Computed values

amorphous InGaZnO4 (cooled at 270 K/ps), In atom (neighbours O at 2.09, 2.12, 2.21, 2.26 and 2.27 Å; nearest metal Ga at 2.93 Å; 2.42 Å from the defect) at an O vacancy holding one H (charge 0; as H on metal; the missing O was bonded to 1 In, 1 Ga and 2 Zn; nearest metals Ga at 1.8 Å, Zn at 2.1 Å, In at 2.4 Å, Zn at 2.6 Å and Ga at 2.6 Å) | HSE06 on r²SCAN geometries (remark: not checked against measurements; a learned potential made the glass; this method's Ga and In couplings were 30 to 70% too small in two measured radicals; the isotropic part lacks core polarization; this form is never the stable one in HSE06) | isotropic hyperfine interaction with the indium-115 nucleus: 1705 MHz | ¹¹⁵In A-tensor principal value (smallest by absolute value): 1622 MHz | second-strongest principal hyperfine coupling to the indium-115 nucleus: 1626 MHz | principal hyperfine parameter A<sub>ii</sub> of ¹¹⁵In (largest in magnitude): 1866 MHz